[B3LYP] 2H-WSe2 (remark: it relaxed far from the starting structure): highest phonon at Γ with LO-TO splitting = 302 cm⁻¹